First-principles data

According to r2SCAN meta-GGA, InGa2BPN3 in Cm, #8 has a ΔEf of -0.22 eV/atom.
At the r2SCAN meta-GGA level, CsHSe in Ama2, #40 shows a ΔEf of -0.84 eV/atom. In experiments on CsHSe (Pm-3m), the formation enthalpy is -36.7 kcal/mol (298 K).